First-principles data

Q: What does HISS give for a H interstitial defect next to Si on the Al site in sapphire (Al$_2$O$_3$) (net spin 1 μB at charge -1 and 0 μB at charge -2, in a metastable form at charge -2)?
A: The ΔQ (-1/-2) is 1.69 amu^½ Å and the max. atomic displacement, -1/-2 is 0.15 angstrom.

Q: What does DFT (r2SCAN) give for an O vacancy next to In on the Zn site in wurtzite ZnO (net spin 1 μB at charge +2 and 0 μB at charge +1) (remark: one charge is never the lowest (negative U); the pair isn't bound at some charges; one charge would lose its carrier to a band)?
A: The ΔQ (+2/+1) is 4.55 amu^½ Å and the max. atomic displacement, +2/+1 is 0.29 angstrom.